First-principles data

r2SCAN+U+rVV10 gives Al4Cr5Se12 (P2/m) a D_calc of 4.63 g cm⁻³, a signed distance to the hull of all other phases (positive above) of 28 meV atom⁻¹ and a DOS at E_F of 0.15 per eV per atom.
DFT-r2SCAN gives CuHgBeAlTe4 (Pc) a D_calc of 6.06 g cm⁻³, a signed distance to the hull of all other phases (positive above) of 13 meV atom⁻¹ and a cohesion energy of 2.97 eV atom⁻¹.
DFT-r2SCAN predicts that CuSi2P3 (Cmc21) has a D_calc of 3.30 g cm⁻³, a signed distance to the hull of all other phases (positive above) of 9 meV atom⁻¹ and a cohesion energy of 4.17 eV atom⁻¹.
DFT-r2SCAN gives Ba4Ta7O15 (#123) a D_calc of 9.76 g cm⁻³, a signed distance to the hull of all other phases (positive above) of 29 meV atom⁻¹, a cohesion energy of 7.04 eV atom⁻¹ and a DOS at E_F of 0.17 per eV per atom.
DFT-r2SCAN predicts that TbPtGa (#62) has a D_calc of 12.05 g cm⁻³, a signed distance to the hull of all other phases (positive above) of -65 meV atom⁻¹ and a DOS at E_F of 0.50 per eV per atom.
DFT-PBEsol predicts that V3Ni2Si (#227) has a D_calc of 6.82 g cm⁻³, a signed distance to the hull of all other phases (positive above) of 108 meV atom⁻¹ and a DOS at E_F of 1.29 per eV per atom.
DFT-r2SCAN predicts that Ta3Ga2N (#213) has a D_calc of 13.60 g cm⁻³, a signed distance to the hull of all other phases (positive above) of 52 meV atom⁻¹, a cohesion energy of 6.34 eV atom⁻¹ and a DOS at E_F of 0.26 per eV per atom.
DFT-r2SCAN predicts that Ba3Lu3H2O6F (C2) has a D_calc of 7.37 g cm⁻³, a signed distance to the hull of all other phases (positive above) of 12 meV atom⁻¹ and a cohesion energy of 5.82 eV atom⁻¹.
r2SCAN+rVV10 predicts that CdAl2SiSb4 (I-42m) has a D_calc of 4.80 g cm⁻³, a signed distance to the hull of all other phases (positive above) of 44 meV atom⁻¹ and a cohesion energy of 3.19 eV atom⁻¹.
DFT-r2SCAN predicts that Ti2WO7 (C2/m) has a D_calc of 5.15 g cm⁻³, a signed distance to the hull of all other phases (positive above) of 84 meV atom⁻¹ and a cohesion energy of 6.56 eV atom⁻¹.
DFT-r2SCAN predicts that SrScHf2N4 (#166) has a D_calc of 8.86 g cm⁻³, a signed distance to the hull of all other phases (positive above) of 2 meV atom⁻¹, a cohesion energy of 6.57 eV atom⁻¹ and a DOS at E_F of 0.16 per eV per atom.
DFT-PBEsol gives In2Zr8N9 (#166) a D_calc of 7.12 g cm⁻³, a signed distance to the hull of all other phases (positive above) of 27 meV atom⁻¹ and a DOS at E_F of 0.27 per eV per atom.